First-principles data

Ca2 Pd1 Pt3 Zn4 [P-4m2, No. 115] by r²SCAN -> states at Fermi level with spin-orbit coupling 0.32 per eV per atom
Ac1 Ag1 O2 [P6_3/mmc, No. 194] by r2SCAN shifted to the HSE06 gap -> refractive index at 589 nm (across c) 2.08, refractive index at 589 nm (along c) 2.02